Calculated properties

[r²SCAN] SnSc2Sb (R-3m): ΔHf = -0.78 eV atom⁻¹